Simulation summary

With G₀W₀@HSE06, with spin-orbit coupling where it matters, averaged at 300 K, over all directions, we obtain for Mg₁₆SiC₇ (space group Fm-3m) (start: HSE06, carriers: holes) a ⟨mh*⟩ (G₀W₀) of 0.75 m0.
With G₀W₀@r2SCAN, with spin-orbit coupling where it matters, averaged at 300 K, over all directions, we obtain for zinc-blende GeSi (space group F-43m) (start: r²SCAN, carriers: holes) a ⟨mh*⟩ (G₀W₀) of 0.32 m0.